Calculated properties

According to DFT-PBEsol, the band of the antisymmetric Si-N stretch of NH bonded to two Si (one mode per cell) at the reacting site after the step N-H* + SiPh(OMe)3 → N-SiPh(OMe)2* + MeOH on β-Si3N4(0001) with 6.0 NH2 and 6.0 NH per nm² (1.5 nm² cell) (remark: the product may have lower forms) has an average interatomic distance in the bonds that stretch of 1.719 Å.
According to r2SCAN+rVV10//rev-vdW-DF2, CH3CCH* → CH2CCH* + H* on the Al-terminated Ni2Al3(10-11) surface (remark: the same calculation in rev-vdW-DF2 missed its lab check) has an E_TS − E_IS, with the adsorbed reactant as initial state of 1.10 eV and an E_TS − E(gas-phase reactant) of -1.70 eV.
At the harmonic transition-state theory on optB88-vdW//rev-vdW-DF2 level, Rh(CH2CHCH2)(CO)2* → Rh(CO)2* + CH2CHCH2* on Rh(211) with 1.9 CH2CHCH2/nm² preadsorbed (1.07 nm² surface supercell) (remark: the same calculation in rev-vdW-DF2 missed its lab check on clean surfaces' barriers; the layer rearranges into a higher form than its reference, and a lower one may exist; may be too fast, as any rise to the separated fragments isn't counted) shows a log10(k_f/s⁻¹) at 200 °C of 12.1, a log10(k_f/s⁻¹) at 300 °C of 12.2, a log10(k_f/s⁻¹) at 400 °C of 12.3 and a log10 of the reactive sticking probability at 300 °C, assuming no blocking by the layer of 0.0.
According to DFT-PBEsol, the band of the umbrella of CH3 bonded to Al (2 modes per cell) at the reacting site after the step O-SiMe3* + AlMe3 → O-AlMe2* + SiMe4 (earlier: SiMe3(NMe2) binds at O-H and loses NMe2 as HNMe2) on α-cristobalite SiO2(101) with 4.9 single silanols per nm² (1.6 nm² cell) (remark: not checked against measurements; the product may have lower forms) has an out-of-plane IR intensity per cell of 41 km/mol.